formula & system & functional & remark & result \\
\hline
a-InGaZnO (In:Ga:Zn = 1:4:1) & metal with a share of the trapped electrons at interstitial H (charge -1; with two electrons trapped on metals) & r²SCAN & such values missed their lab check, which had only other elements; a learned potential made the glass; some sites may ionize in a larger cell; some sites aren't minima in HSE06; most sites include a lasting rearrangement of the glass; most sites are probably less stable than at charge +1 & site-averaged magnitude of C_Q for ¹¹⁵In coordinated to 5 O (8 sites) 252 MHz \\
amorphous In-Zn oxide (In:Zn = 1:2) & nearest metal to an H on metal at interstitial H (charge -1) & HSE06 on r2SCAN geometries & such values missed their lab check, which had only other elements; a learned potential made the glass; most sites probably have a lower form & average magnitude of C_Q = e²qQ/h for ¹¹⁵In over 4 sites where the species is In 229 MHz; min. absolute ¹¹⁵In QCC (C_Q, 4 In sites) 188 MHz; highest absolute value of C_Q(¹¹⁵In) across 4 sites occupied by indium 261 MHz; 1σ variation over 4 In sites in the unsigned ¹¹⁵In NMR quadrupolar coupling C_Q 34 MHz \\
a-InGaZnO (In:Ga:Zn = 2:1:1) & nearest metal to an H on metal at interstitial H (charge -1) & LAK on r2SCAN geometries & such values missed their lab check, which had only other elements; a learned potential made the glass; some sites aren't minima in HSE06; some sites include a lasting rearrangement of the glass; most sites probably have a lower form & average magnitude of C_Q = e²qQ/h for ¹¹⁵In over 14 sites where the species is In 237 MHz; min. absolute ¹¹⁵In QCC (C_Q, 14 In sites) 124 MHz; highest absolute value of C_Q(¹¹⁵In) across 14 sites occupied by indium 396 MHz; 1σ variation over 14 In sites in the unsigned ¹¹⁵In NMR quadrupolar coupling C_Q 82 MHz; mean magnitude of the nuclear quadrupole coupling constant C_Q of ¹¹⁵In over the 10 sites bonded to 5 O and 1 H 237 MHz \\
a-InGaZnO (In:Ga:Zn = 4:2:3) & metal with a share of the trapped electrons at interstitial H (charge -1; with two electrons trapped on metals) & LAK on r2SCAN geometries & such values missed their lab check, which had only other elements; a learned potential made the glass; most sites may ionize in a larger cell; some sites include a lasting rearrangement of the glass; most sites are probably less stable than at charge +1 & average magnitude of C_Q = e²qQ/h for ¹¹⁵In over 30 sites where the species is In 271 MHz; min. absolute ¹¹⁵In QCC (C_Q, 30 In sites) 83 MHz; highest absolute value of C_Q(¹¹⁵In) across 30 sites occupied by indium 429 MHz; 1σ variation over 30 In sites in the unsigned ¹¹⁵In NMR quadrupolar coupling C_Q 94 MHz; site-averaged magnitude of C_Q for ¹¹⁵In coordinated to 3 O (9 sites) 332 MHz; site-averaged magnitude of C_Q for ¹¹⁵In coordinated to 4 O (16 sites) 275 MHz \\
indium gallium oxide (amorphous, 2 In per 1 Ga) & metal atom (of those within 4 Å) whose 1s level changes most at an O vacancy (charge +2) & r²SCAN & such values missed their lab check, which had only other elements; a learned potential made the glass; some sites include a lasting rearrangement of the glass & average magnitude of C_Q = e²qQ/h for ¹¹⁵In over 21 sites where the species is In 268 MHz; min. absolute ¹¹⁵In QCC (C_Q, 21 In sites) 72 MHz; highest absolute value of C_Q(¹¹⁵In) across 21 sites occupied by indium 473 MHz; 1σ variation over 21 In sites in the unsigned ¹¹⁵In NMR quadrupolar coupling C_Q 87 MHz; site-averaged magnitude of C_Q for ¹¹⁵In coordinated to 4 O (4 sites) 337 MHz; site-averaged magnitude of C_Q for ¹¹⁵In coordinated to 5 O (12 sites) 276 MHz \\
reduced-density amorphous InGaZnO4 (ρ = 4.75 g cm⁻³) & metal with a share of the trapped electrons at interstitial H (charge -1; with two electrons trapped on metals) & HSE06 on r2SCAN geometries & such values missed their lab check, which had only other elements; a learned potential made the glass; some sites may ionize in a larger cell; some sites include a lasting rearrangement of the glass; most sites are probably less stable than at charge +1 & average magnitude of C_Q = e²qQ/h for ¹¹⁵In over 33 sites where the species is In 330 MHz; min. absolute ¹¹⁵In QCC (C_Q, 33 In sites) 165 MHz; highest absolute value of C_Q(¹¹⁵In) across 33 sites occupied by indium 518 MHz; 1σ variation over 33 In sites in the unsigned ¹¹⁵In NMR quadrupolar coupling C_Q 88 MHz; site-averaged magnitude of C_Q for ¹¹⁵In coordinated to 3 O (18 sites) 336 MHz \\
a-InGaZnO (In:Ga:Zn = 5:1:6) & nearest metal to an H on metal at an O vacancy holding two H (charge 0) & r²SCAN & such values missed their lab check, which had only other elements; a learned potential made the glass; most sites include a lasting rearrangement of the glass & average magnitude of C_Q = e²qQ/h for ¹¹⁵In over 4 sites where the species is In 208 MHz; min. absolute ¹¹⁵In QCC (C_Q, 4 In sites) 145 MHz; highest absolute value of C_Q(¹¹⁵In) across 4 sites occupied by indium 339 MHz; 1σ variation over 4 In sites in the unsigned ¹¹⁵In NMR quadrupolar coupling C_Q 88 MHz \\
indium zinc oxide (amorphous, 2 In per 1 Zn) & metal with a share of the trapped electrons at an O vacancy (charge 0) & LAK on r2SCAN geometries & such values missed their lab check, which had only other elements; a learned potential made the glass; some sites may ionize in a larger cell; some sites aren't minima in HSE06; some sites include a lasting rearrangement of the glass & average magnitude of C_Q = e²qQ/h for ¹¹⁵In over 34 sites where the species is In 223 MHz; min. absolute ¹¹⁵In QCC (C_Q, 34 In sites) 107 MHz; highest absolute value of C_Q(¹¹⁵In) across 34 sites occupied by indium 435 MHz; 1σ variation over 34 In sites in the unsigned ¹¹⁵In NMR quadrupolar coupling C_Q 78 MHz; site-averaged magnitude of C_Q for ¹¹⁵In coordinated to 3 O (9 sites) 260 MHz; site-averaged magnitude of C_Q for ¹¹⁵In coordinated to 4 O (22 sites) 221 MHz \\
amorphous In-Ga-Zn oxide (In:Ga:Zn = 2:3:1) & metal with a share of the trapped electrons at interstitial H (charge -1; with two electrons trapped on metals) & LAK on r2SCAN geometries & such values missed their lab check, which had only other elements; a learned potential made the glass; some sites may ionize in a larger cell; some sites aren't minima in HSE06; some sites include a lasting rearrangement of the glass; most sites are probably less stable than at charge +1 & average magnitude of C_Q = e²qQ/h for ¹¹⁵In over 33 sites where the species is In 284 MHz; min. absolute ¹¹⁵In QCC (C_Q, 33 In sites) 133 MHz; highest absolute value of C_Q(¹¹⁵In) across 33 sites occupied by indium 512 MHz; 1σ variation over 33 In sites in the unsigned ¹¹⁵In NMR quadrupolar coupling C_Q 87 MHz; site-averaged magnitude of C_Q for ¹¹⁵In coordinated to 3 O (7 sites) 297 MHz; site-averaged magnitude of C_Q for ¹¹⁵In coordinated to 4 O (22 sites) 285 MHz \\
a-InGaZnO (In:Ga:Zn = 3:2:1) & metal with a share of the trapped electrons at an O vacancy (charge 0) & HSE06 on r2SCAN geometries & such values missed their lab check, which had only other elements; a learned potential made the glass; some sites may ionize in a larger cell; some sites aren't minima in HSE06; some sites include a lasting rearrangement of the glass & average magnitude of C_Q = e²qQ/h for ¹¹⁵In over 28 sites where the species is In 231 MHz; min. absolute ¹¹⁵In QCC (C_Q, 28 In sites) 100 MHz; highest absolute value of C_Q(¹¹⁵In) across 28 sites occupied by indium 407 MHz; 1σ variation over 28 In sites in the unsigned ¹¹⁵In NMR quadrupolar coupling C_Q 82 MHz; site-averaged magnitude of C_Q for ¹¹⁵In coordinated to 3 O (5 sites) 321 MHz; site-averaged magnitude of C_Q for ¹¹⁵In coordinated to 4 O (14 sites) 218 MHz \\
amorphous form of In2O3 & nearest metal to an H on metal at interstitial H (charge -1) & LAK on r2SCAN geometries & such values missed their lab check, which had only other elements; a learned potential made the glass; some sites aren't minima in HSE06; some sites include a lasting rearrangement of the glass; most sites probably have a lower form & mean magnitude of the nuclear quadrupole coupling constant C_Q of ¹¹⁵In over the 3 sites bonded to 6 O and 1 H 187 MHz \\